Within DFT (PBEsol), hexagonal SiSn (space group P6₃mc) ((0001) biaxial strain, ε = -1%) is found to have a strain energy per atom of 2.460 meV per atom and a mean biaxial stress (tension positive) of -1.486 GPa.